Simulation summary

At the HSE06@PBE level, InAl5P6 (C222) (under biaxial strain of -2.25% in the (001) plane) shows a theoretical direct band gap of 2.393 eV.
According to DD-RSH-CAM, Hg2SiSe4 (I-42m) has a theoretical direct band gap of 1.818 eV.
According to HSE06+D3(BJ), SnPt2SSe5 (Cm) (using the TiPt2SSe5 cell parameters) has a theoretical direct band gap of 1.538 eV.
According to AM05, Cu6Si2O7 (P2/c) has a theoretical direct band gap of 0.494 eV.
According to HSE06, SrCaY4O8 (Amm2) (under biaxial strain of -1.2% in the (001) plane) has a theoretical direct band gap of 4.655 eV.
According to SCAN0, La3AsS3 (P21/m) has a theoretical direct band gap of 1.702 eV.
According to HSE06, ordered Hg0.4Cd0.6Te (R3m) has a theoretical direct band gap of 0.695 eV.
At the HSE06 level, LiAg2TaSe4 (I-4) (-3% uniaxial deformation along [100]) shows a theoretical direct band gap of 2.493 eV, a ΔE vs. the undeformed cell of 1.905 meV atom⁻¹ and a uniaxial stress σ (positive in tension) of -0.723 GPa.
At the HSE06+D3 level, C5H10N2O7P2 (P-1) (under 4 GPa pressure) shows a theoretical direct band gap of 6.272 eV.
According to HSE06, SiGe3 (P-4m2) has a theoretical direct band gap of 1.256 eV.
At the PBEsol0 level, HP1-SiS2 shows a theoretical direct band gap of 5.149 eV.
At the DD-PBE0+SOC level, C18H12BrN3O3 (P-1) shows a theoretical direct band gap of 4.248 eV.